DFT results

According to r2SCAN+rVV10, the band of the Si-O stretch of OH bonded to Si (mixed with the bend of OH bonded to Si; motion of the slab's own bonds; the lower in wavenumber of 2 such; 2 modes per cell) at the reacting site before the step O-SiMe3* + AlMe2(OiPr) → O-AlMe(OiPr)* + SiMe4 (earlier: SiMe3(NMe2) binds at O-H and loses NMe2 as HNMe2) on α-cristobalite SiO2(101) surface with 4.9 single silanol groups per nm² (1.6 nm² per periodic cell) (remark: such values missed their lab check in r2SCAN+rVV10) has a harmonic wavenumber (intensity-weighted mean) of 907 cm-1 and a harmonic wavenumber with D in place of H of 883 cm-1.